Calculated properties

Crystal	Symmetry	Theory	Result
TiReB	Cmcm	r2SCAN+rVV10	formation enthalpy -0.8 eV/atom
tetragonal NaSe5Th4	I4/mmm, tetragonal	DFT (r2SCAN)	volume 26 Å³/atom